First-principles data

PBEsol ΔSCF on r2SCAN+rVV10 geometries run on bare amorphous Al2O3 substrate, surface Al atom (bonded to 3 O, and to 2 O of the adsorbate; 0.5 Å below the adsorbate-free surface's top heavy atom) beside reacted acetylacetone (enol) (split into C5H7O2 (on Al) and H (on O)), adsorbed at a surface density of 0.90 × 10¹⁴ per cm² (remark: one small patch, and a learned potential made the glass; its calibration, in a metal, may not carry over; other products may be lower) finished: core-level Al 2p3/2 binding energy (from the vacuum level of the adsorbate-free surface, calibrated to one measured line) = 79.75 eV
PBEsol ΔSCF on r2SCAN+rVV10 geometries run on clean Al(111), surface Al atom (bonded to 9 Al, and to Co of the adsorbate; 0.2 Å above the adsorbate-free surface's top heavy atom; one of 3 alike) beside the adsorbed product of the step CoCp(CO)2 → Co(C5H5)(CO)* + CO*, adsorbed at a surface density of 0.91 × 10¹⁴ per cm² (remark: its lab check passed, but had no case like this; the product may have lower forms) finished: core-level Al 2p3/2 binding energy (from the Fermi level, calibrated to one measured line) = 72.84 eV, core-level Al 2p3/2 binding-energy shift (relative to the substrate's own line) = 0.20 eV